| crystal | case | theory | remark | result |
|---|---|---|---|---|
| amorphous GaZnO_x (Ga/Zn = 1/2) | O atom (bonded to 2 Ga and 1 Zn; 3.25 Å from the defect) at interstitial H (charge -1; as a hydroxyl; nearest metals Zn at 2.5 Å, Ga at 2.5 Å, Zn at 2.6 Å, Ga at 2.7 Å and Zn at 2.8 Å) | DFT (r2SCAN) | not checked against measurements; a learned potential made the glass; it may ionize in a larger cell; metals trap two of the electrons, and in HSE06 such forms are almost never as stable as charge +1; without the cell's charged background, about 0.2 eV higher per unit of positive charge; with the core hole its sign may differ | initial-state O 1s core-level binding energy shift relative to the O average in the defect-free film 0.20 eV; initial-state O 1s core-level binding energy shift relative to the same atom in the defect-free structure -0.07 eV |
| Al2O3(1-102) (α phase, clean surface) | ordered monolayer of the amine C4H11N (R-NH2 → RNH2*, R = butyl), molecular coverage 2.74 nm⁻², 2 per periodic cell | rev-vdW-DF2 | this kind of calculation missed its lab check; such changes were mostly too negative | work function shift relative to the uncoated surface, from the vacuum potential step in the absence of band bending -1.87 eV |